compound & functional & remark & result \\
\hline
amorphous Nb71Te29 oxide & r2SCAN+rVV10 & a learned potential made the glass & harmonic heat capacity at 100 K 0.195 J g⁻¹ K⁻¹; harmonic heat capacity at 150 K 0.287 J g⁻¹ K⁻¹; harmonic heat capacity at 200 K 0.356 J g⁻¹ K⁻¹; harmonic heat capacity at 250 K 0.408 J g⁻¹ K⁻¹; harmonic heat capacity at 300 K 0.447 J g⁻¹ K⁻¹; harmonic heat capacity at 400 K 0.498 J g⁻¹ K⁻¹ \\
amorphous Ti55Zr45 oxide & r2SCAN with HSE06's shift & a learned potential made the glass & theoretical Tauc-plot optical bandgap 4.238 eV; n(633 nm) 2.309 \\